DFT results

| Crystal | Symmetry | Theory | Theoretical bandgap [eV] |
|---|---|---|---|
| BeK3F5 | I4/mcm, No. 140 | HSE06 | 8.78 |